formula & case & functional & remark & harmonic wavenumber of the lowest mode in the band [cm^-1] & highest harmonic normal-mode frequency within the band [cm^-1] \\
\hline
dimerized Si(100)-(2×1) slab with one Si–NH$_{2}$ and one Si–H bond per dimer (all Si–NH$_{2}$ on the same side of the row) & band of the rock of CH3 bonded to Si (the 2nd highest in wavenumber of 3 such; 2 modes per cell) at the reacting site after the step N-H* + SiMe3(NMe2) → N-SiMe3* + HNMe2, cell area 1.2 nm² & r2SCAN+rVV10 & the product may have lower forms & 755 & 760 \\